Formula, Space group, System, Theory, N(E) within ~0.4 eV of EF [states/eV per atom]
hexagonal Hf4SnC2Bi, "P-6m2, No. 187", "neutral Bi-on-Hf antisite (Bi_Hf) (site 1 of 2), 32-atom cell", HSE06, 0.332